We ran HSE06 hybrid DFT on the Co-Ni-Cu-Sn compound Co2NiCu3Sn6 (#148) (pressurized to 8 GPa) and found that its density of states within about 0.4 eV of the Fermi level is 0.370 states/eV per atom. When the Bi-Pd-Rh compound Bi8PdRh3 (#12) is calculated with r2SCAN+D3(BJ)-ATM (remark: doubtful), the density of states within about 0.4 eV of the Fermi level is 0.405 states/eV per atom. We ran DFT (PBEsol) on FeCo2Ge (P4/mmm) and found that its density of states within about 0.4 eV of the Fermi level is 0.891 states/eV per atom, its spin polarisation near the Fermi level is -56.59 %, its highest zone-centre vibration of the computed cell is 296.9 cm⁻¹ and its largest spin moment on one atom is 2.744 μB. When Y2MnV3Al4C2 (#69) is calculated with r2SCAN+rVV10 (remark: not the ground state), the density of states within about 0.4 eV of the Fermi level is 0.443 states/eV per atom, the spin polarisation near the Fermi level is -4.39 % and the largest spin moment on one atom is 2.663 μB. When the Ta-Ag-Al compound TaAgAl (#74) is calculated with HSE06 hybrid DFT, the density of states within about 0.4 eV of the Fermi level is 0.398 states/eV per atom. We ran DFT-LDA on Fe8Co2SnGe (I4/mmm) and found that its density of states within about 0.4 eV of the Fermi level is 1.062 states/eV per atom, its spin polarisation near the Fermi level is -32.91 % and its largest spin moment on one atom is 2.605 μB. When Zr3Ti6C2N (#12) is calculated with DFT (PBEsol), the density of states within about 0.4 eV of the Fermi level is 0.835 states/eV per atom, the shear modulus (Hill average) is 75.51 GPa, the Young's modulus (Hill average) is 191.4 GPa, the highest zone-centre vibration of the computed cell is 661.3 cm⁻¹, the energy of mixing from ZrTi2N and ZrTi2C in the Cmmm structure is -2.441 meV/atom and the Poisson's ratio (Hill average) is 0.267. When the Mo-Pt compound Mo3Pt (#10) is calculated with DFT (PBEsol), the density of states within about 0.4 eV of the Fermi level is 0.842 states/eV per atom.